Computed values

MgCdSn2P4 (I-4, No. 82) was studied in r2SCAN+rVV10, where its electron mass (in the ab plane) equals 0.13 m_e and its electron mass (along c) equals 0.15 m_e.
Rb3Sc2PuSe6 (C2/m, No. 12) was studied in r2SCAN+rVV10, where its electron mass (at 2° from a) equals 5.8 m_e and its electron mass (along b) equals 10 m_e.
Within r2SCAN+U, Na2Mn2PdO6 (C2/m, No. 12) is found to have an electron mass (at 10° from a) of 1.8 m_e, an electron mass (along b) of 3.1 m_e and an electron mass (at 10° from the normal to the ab plane) of 4.1 m_e.
Li3Sc(BO3)2 (P21/c, No. 14) was studied in r2SCAN, where its electron mass (at 3° from c) equals 1.6 m_e, its electron mass (along b) equals 2.5 m_e and its electron mass (at 3° from the normal to the bc plane) equals 4.7 m_e.
Within r2SCAN, La3TcO6(BO3) (P63) is found to have an electron mass (in the ab plane) of 11 m_e.
Within r2SCAN, BaBr2·2H2O (C2/c, No. 15) is found to have an electron mass (at 2° from c) of 0.34 m_e, an electron mass (along b) of 0.35 m_e and an electron mass (at 2° from the normal to the bc plane) of 0.39 m_e.
Within r2SCAN, NaSr3Y(PO4)3F (P-3, No. 147) is found to have an electron mass (in the ab plane) of 0.53 m_e and an electron mass (along c) of 0.50 m_e.
C30H24CuN6O10S2 (P-1, No. 2) was studied in r2SCAN+rVV10, where its electron mass (at 10° from a) equals 36 m_e.
Within r2SCAN+U, Mg2FeO3 (P-1) is found to have an electron mass (at 7° from a) of 1.5 m_e, an electron mass (at 13° from [011]) of 1.7 m_e and an electron mass (at 10° from [01−1]) of 2.4 m_e.
CaP2 (P21/c, No. 14) was studied in r2SCAN, where its electron mass (at 10° from c) equals 0.52 m_e, its electron mass (at 10° from the normal to the bc plane) equals 1.0 m_e and its electron mass (along b) equals 1.1 m_e.
Na5HfAs3 (P21/c) was studied in r2SCAN, where its electron mass (along b) equals 2.0 m_e, its electron mass (at 17° from the normal to the ab plane) equals 24 m_e and its electron mass (at 17° from a) equals 47 m_e.
Within r2SCAN, Ca3Cr2H12 (P-3m1) is found to have an electron mass (in the ab plane) of 3.9 m_e and an electron mass (along c) of 13 m_e.
Within r2SCAN, Rb3In3RhO8 (R-3m, No. 166) is found to have an electron mass (in the ab plane) of 1.7 m_e and an electron mass (along c) of 3.4 m_e.
MnIn(BF4)2 (P-3m1, No. 164) was studied in r2SCAN+U, where its electron mass (in the ab plane) equals 3.7 m_e and its electron mass (along c) equals 0.87 m_e.
CaGeSe2 (P21/m) was studied in r2SCAN+rVV10, where its electron mass (along b) equals 0.24 m_e, its electron mass (along a) equals 0.25 m_e and its electron mass (normal to the ab plane) equals 4.3 m_e.
Within r2SCAN, Pr2SnS5 (Pbam, No. 55) is found to have an electron mass (along c) of 0.20 m_e, an electron mass (along b) of 0.21 m_e and an electron mass (along a) of 0.23 m_e.
Y2ZrS5 (Cmcm, No. 63) was studied in r2SCAN+rVV10, where its electron mass (along a) equals 0.63 m_e, its electron mass (along c) equals 1.8 m_e and its electron mass (along b) equals 2.1 m_e.
Within r2SCAN, Cs2TaClF6 (C2/m, No. 12) is found to have an electron mass (along b) of 50 m_e.
La2BiCuSe5 (Cmc21, No. 36) was studied in r2SCAN+rVV10, where its electron mass (along a) equals 0.43 m_e, its electron mass (along b) equals 0.48 m_e and its electron mass (along c) equals 0.55 m_e.
Within r2SCAN+rVV10, C22H12MnO8 (P-1, No. 2) is found to have an electron mass (at 13° from [1−10]) of 1.2 m_e, an electron mass (at 27° from [110]) of 4.3 m_e and an electron mass (at 2° from the normal to the ab plane) of 16 m_e.
BeCrSnF6 (P1) was studied in r2SCAN+U+rVV10, where its electron mass (at 16° from [1−10]) equals 1.4 m_e, its electron mass (at 22° from the normal to the ab plane) equals 2.0 m_e and its electron mass (at 15° from [110]) equals 5.4 m_e.
NbS4 (C2/c, No. 15) was studied in r2SCAN+rVV10, where its electron mass (along b) equals 0.30 m_e, its electron mass (at 10° from the normal to the bc plane) equals 1.9 m_e and its electron mass (at 10° from c) equals 7.7 m_e.
C12H9Cl2N5OZn2 (C2/c, No. 15) was studied in r2SCAN+rVV10, where its electron mass (along b) equals 6.5 m_e and its electron mass (at 4° from a) equals 12 m_e.
AlCrF6 (R-3, No. 148) was studied in r2SCAN+U, where its electron mass (in the ab plane) equals 6.3 m_e and its electron mass (along c) equals 3.7 m_e.